With r2SCAN shifted to the HSE06 gap, we obtain for Ca3Ce2PuP6 (C2/m, No. 12) a refractive index at 589 nm in a direction 45° from the b axis of 3.22, a RI at 589 nm (close to the ab-plane normal) of 3.02 and a refractive index at 589 nm in another direction 45° from the b axis of 3.53. Calculations on Ba4Bi2O (P2_1/m, No. 11) with r2SCAN+rVV10 shifted to the HSE06 gap yield a principal index of refraction at λ = 589 nm with vibration direction 10° from c of 3.62, an index of refraction for b-polarized light (589 nm) of 4.05 and a refractive index n at 32° from [100] (λ = 589 nm) of 4.25. Calculations on C4H6N6O (Cc, No. 9) with r2SCAN+rVV10 shifted to the HSE06 gap yield a refractive index n at 6° from [100] (λ = 589 nm) of 1.59, a RI at 589 nm (close to the ab-plane normal) of 1.81 and an index of refraction for b-polarized light (589 nm) of 1.82. With r2SCAN+U shifted to the HSE06 gap, we obtain for K2Li3FeO4 (P2_1/c, No. 14) a principal index of refraction at λ = 589 nm with vibration direction 31° from c of 1.74, an index of refraction for b-polarized light (589 nm) of 1.76 and a refractive index n at 52° from [100] (λ = 589 nm) of 1.76. Calculations on double perovskite LiSm2IrO6 with r2SCAN shifted to the HSE06 gap yield a refractive index n at 56° from [100] (λ = 589 nm) of 2.01, a principal index of refraction at λ = 589 nm with vibration direction 22° from c of 2.00 and an index of refraction for b-polarized light (589 nm) of 2.92. Calculations on Rb2Al2Si3O10 (Fdd2, No. 43) with r2SCAN shifted to the HSE06 gap yield a refractive index na at 589 nm of 1.52, an index of refraction for b-polarized light (589 nm) of 1.53 and a refractive index along the c axis at 589 nm of 1.53. Calculations on Ba2AuO2Br (R-3m, No. 166) with r2SCAN+rVV10 shifted to the HSE06 gap yield an ordinary refractive index at 589 nm of 1.97 and a refractive index along the c axis at 589 nm of 1.99. Calculations on Pb4Fe3O8Cl (P4/mmm) with r2SCAN+U shifted to the HSE06 gap yield an ordinary refractive index at 589 nm of 2.58 and a refractive index along the c axis at 589 nm of 2.56. Measurements on TaSbO4 (stibiotantalite, Pna21) find a refractive index of 2.37 (at 589 nm, least principal value) and a refractive index of 2.452 (at 589 nm, greatest principal value). With r2SCAN shifted to the HSE06 gap, we obtain for TaSbO4 (Cmc21) a refractive index na at 589 nm of 2.25, an index of refraction for b-polarized light (589 nm) of 2.28 and a refractive index along the c axis at 589 nm of 2.28. Calculations on MnVSb2O8 (Cmmm) with r2SCAN+U shifted to the HSE06 gap yield a refractive index na at 589 nm of 2.12, an index of refraction for b-polarized light (589 nm) of 2.03 and a refractive index along the c axis at 589 nm of 2.23. With r2SCAN+rVV10 shifted to the HSE06 gap, we obtain for Al2SnCl8 (C2/c, No. 15) a refractive index at 589 nm nearly parallel to a* of 1.82, a principal index of refraction at λ = 589 nm with vibration direction 7° from c of 1.83 and an index of refraction for b-polarized light (589 nm) of 1.84. With r2SCAN+rVV10 shifted to the HSE06 gap, we obtain for SrHI2 (C2/m, No. 12) a refractive index at 589 nm nearly parallel to a* of 1.89, an index of refraction for b-polarized light (589 nm) of 1.92 and a principal index of refraction at λ = 589 nm with vibration direction 9° from c of 1.94. Calculations on AgFe2Cl6 (C2, No. 5) with r2SCAN+U+rVV10 shifted to the HSE06 gap yield a principal index of refraction at λ = 589 nm with vibration direction 16° from c of 1.98, an index of refraction for b-polarized light (589 nm) of 2.12 and a refractive index n at 28° from [100] (λ = 589 nm) of 2.39. Calculations on C7H7N5O2S (P-1, No. 2) with r2SCAN+rVV10 shifted to the HSE06 gap yield a refractive index at 589 nm in a direction 33° from the b axis of 1.64, a principal index of refraction at λ = 589 nm with vibration direction 44° from c of 1.79 and a refractive index n at 24° from [100] (λ = 589 nm) of 2.04. Calculations on C6H16N6O6 (P2_1/c, No. 14) with r2SCAN+rVV10 shifted to the HSE06 gap yield a refractive index n at 19° from [100] (λ = 589 nm) of 1.47, an index of refraction for b-polarized light (589 nm) of 1.82 and a principal index of refraction at λ = 589 nm with vibration direction 27° from c of 1.84. With r2SCAN+rVV10 shifted to the HSE06 gap, we obtain for La3CrSe6 (Pnnm) a refractive index na at 589 nm of 3.41, an index of refraction for b-polarized light (589 nm) of 3.40 and a refractive index along the c axis at 589 nm of 3.47.